* LuNi2 (Imma): r²SCAN shear modulus G 36 GPa, modulus of elasticity 98 GPa